Computed values

compound & symmetry & theory & E$_{vac}$ − E$_{F}$ [eV] \\
\hline
(103) tetragonal Fe$_{3}$Cu$_{3}$Zn$_{2}$ surface & P4/mmm & DFT-r2SCAN & 4.43 \\